First-principles data

HSE06 gives a (100)-oriented surface of Ge5 Y2 (Pmmn) (3.9 Å thin film) a work function of 4.25 eV.